Computed values

r2SCAN+rVV10 gives SnCo$_3$Ta$_2$ [P6$_3$/mmc, No. 194] a V/N of 13.9 Å^3/atom.

PBEsol gives BiPtSb [P2$_1$3, No. 198] a V/N of 23.9 Å^3/atom.

BEEF-vdW gives substitutional Pd on the Cu site in CuYbSb [P6$_3$/mmc, No. 194] (substitution level 1/8) (remark: doubtful) a mean density of states in a window of roughly ±0.4 eV centred on E$_F$ of 0.201 states/eV per atom.

HSE06+D3 predicts that ordered In$_{0.75}$Ga$_{0.25}$Te$_{0.25}$Se$_{0.5}$S$_{0.25}$ [P2/m, No. 10] has a ΔE$_{mix}$ vs. P2/m Ga$_4$TeSe$_2$S and P2/m In$_4$TeSe$_2$S of 28.20 meV atom⁻¹.

r2SCAN+SOC predicts that In substituting for Sb in famatinite Cu3SbS4 [I-42m] (1 in 4) has a mean density of states in a window of roughly ±0.4 eV centred on E$_F$ of 0.389 states/eV per atom.

HSE06 gives a neutral Cs vacancy in elpasolite Cs2NaLaCl6 [Fm-3m] (30-atom cell) a M$_{tot}$ per cell of 0.995 μB.

r²SCAN gives MgHfZrAg [P4mm] a mean density of states in a window of roughly ±0.2 eV centred on E$_F$ of 0.395 states/eV per atom and a ⟨v$_F$⟩ of 5.008 10⁵ m/s.

r²SCAN gives the (010) surface of Sc2HfPd3Ge3 [Amm2] (17.4 Å film) a mean nearest-neighbour (NN) spacing of 2.631 Å, a slab thickness d between the centres of the outermost atoms of 16.26 Å and a shortest interatomic contact of 2.522 Å.

r²SCAN predicts that Zn$_2$Hg$_3$Mg$_2$SbTe$_6$ [P1, No. 1] (middle dopant pair) has an a-axis lattice constant of 8.979 Å, a b-axis length of 10.18 Å, a unit-cell edge length c of 11.85 Å and a shortest Sb···Sb pair distance d$_{min}$ of 4.579 Å.

SevenNet-l3i5+D3(BJ) (machine-learned potential) gives Zr$_3$ThN$_4$I$_4$ [I4mm, No. 107] an isotropic shear modulus μ (Hill approximation) of 18.67 GPa, a VRH-averaged elastic modulus E of 48.09 GPa, a maximum phonon frequency at Γ (simulation cell) of 726.0 cm⁻¹ and an isotropic Poisson ratio (VRH) of 0.288.

r²SCAN predicts that an IrRuO$_4$(0 1 0) slab [Cmmm, No. 65] (film 6.3 angstroms in thickness) has a work function of 6.09 eV.

PBEsol predicts that HfTi$_2$Ag$_2$S$_6$ [P$\bar{3}$1m, No. 162] has a formation energy of -1.12 eV atom⁻¹.

r2SCAN+SOC predicts that a Nb$_2$SnBaO$_8$(1 1 0) slab [C2/m, No. 12] (film 10.0 angstroms in thickness) (remark: doubtful: it includes the strain energy of another functional's geometry) has a γ$_{surf}$ of 0.77 J m⁻².

mBEEF predicts that the neutral Sn vacancy (next to 2 Si and 2 Sn) in ordered Si$_{0.5}$Ge$_{0.125}$Sn$_{0.375}$ [Cmm2, No. 35] (32-atom supercell, referenced to the pure elements) (remark: doubtful: it includes the strain energy of another functional's geometry) has a defect formation energy of 2.39 eV.

r2SCAN+SOC predicts that RuLa$_2$Si [R3m, No. 160] has a mean density of states in a window of roughly ±0.2 eV centred on E$_F$ of 0.906 states/eV per atom and a ⟨v$_F$⟩ of 2.320 10⁵ m/s.

r²SCAN predicts that the neutral Cu vacancy in CuNa$_2$CsO$_2$ [I4/mmm, No. 139] (simulation box of 30 atoms) has a M$_{tot}$ per cell of 1 μB and a highest spin magnetic moment among all atomic sites of 0.142 μB.